First-principles data

Zr3Mn3Ir3SiGe2 (Imm2) by SevenNet-l3i5 (machine-learned potential) (remark: doubtful: it relaxed to a cell whose proportions differ from the given one's by over 8%) => bulk modulus B 142 GPa
PdAu4Ag3 (I4/mmm, no. 139) by PET-OMat-S (machine-learned potential) => bulk modulus B 117 GPa
FeCoGa (I4mm, no. 107) by DFT-r2SCAN (remark: doubtful) => bulk modulus B 151 GPa
Ti2NbP (Cmcm, no. 63) by DFT-HSE06 => bulk modulus B 184 GPa